First-principles data

Crystal; Space group; System; Functional; Remark; Substitution energy E_sub [eV]
HfNi₂Si₂; No. 139; substitutional Au impurity at the Ni site, 1/10 substitution; PBE; doubtful: it includes the strain energy of another functional's geometry; 1.59
Ge₇Si; No. 156; substitutional Bi impurity at the Si site, 1/4 substitution; r2SCAN; doubtful; 1.22